Calculated properties

PbCdS2 (P3m1), external pressure of 0.5 GPa
functional: HSE06@PBE
computed smallest direct gap: 2.506 eV

SrPb2Te3 (P-3m1), in the SrSn2Te3 lattice
functional: HSE06
mean distance to the nearest neighbour: 3.238 Å
mean distance from the Pb site to its 6 nearest neighbours: 3.230 Å

Cu4AgSn (C2/m)
functional: r²SCAN
density of states within about 0.2 eV of the Fermi level: 0.271 states/eV per atom

hcp Mg (P63/mmc), +3% biaxial strain in the (0001) plane, other dimensions held
functional: LDA
mean Fermi velocity: 10.31 10⁵ m/s
mean in-plane stress, positive in tension: 2.546 GPa

Bi2RuAlO6 (R-3), +1.5% equibiaxial strain in (0001)
functional: PBEsol
volume: 11.7 Å³/atom

CdPbAs2 (I-42d)
functional: optB88-vdW
energy of formation: 0.00 eV/atom

NbMo3S4Se4 (P-6m2)
functional: r²SCAN+D3(BJ)
lattice constant a: 3.272 Å
lattice constant c: 25.16 Å
density: 5.875 g/cm³
mean distance to the nearest neighbour: 2.472 Å

PdAuAg2Ga6 (P2)
functional: SCAN
remark: doubtful: it includes the strain energy of another functional's geometry
energy of formation: -0.13 eV/atom

Na2Sn2O5 (C2/m)
functional: LDA
mean electron mass: 0.28 m_e

Pb3SnS3Se (R3m)
functional: rSCAN
energy of formation: -0.61 eV/atom

V2Pt3Zn (P4/mmm), -0.8% equibiaxial strain in (110)
functional: r²SCAN
strain normal to the (110) plane: 0.862 %

Mn4Ni5 (I4/mmm), +3% biaxial strain in the (001) plane
functional: HISS
remark: not the ground state
computed band gap: 0.00 eV